Calculated properties

- RbF·H2O in Pnma: HSE theoretical bandgap 7.50 eV